Ba$_{2}$SrIrO$_{6}$ (C2/m, monoclinic)
functional: MS0
remark: doubtful: it includes the strain energy of another functional's geometry
energy of mixing from Ba3IrO6 and Sr3IrO6 in the C2/m structure: -56.08 meV/atom